formula; case; functional; remark; energy barrier for interstitial boron migration parallel to [-101] [eV]; energy barrier for interstitial boron migration parallel to [1-21] [eV]
B interfacial diffusion along the coincidence boundary between Rh(111) and 3C-SiC(111) terminated by Si; matched at 4:3 surface cells, rotated by 30°, SiC strained by 0.7% and 0.7%; PBEsol; "the same calculation in r2SCAN missed its lab check; an idealized interface"; 1.63; 1.63